Calculated properties

## wurtzite GaN in P6_3mc, #186, B dopant on a Ga site paired with a Sc dopant on a Ga site (B_Ga–Sc_Ga), charge 0, atom: Sc with 4 N at 2.05 to 2.10 Å, part of the defect
HSE06 ΔSCF on r2SCAN geometries results
remark: such values missed their lab check, which had only other elements
Sc 2p core-level binding energy shift relative to substitutional Sc on the Ga site in charge state 0: 0.12 eV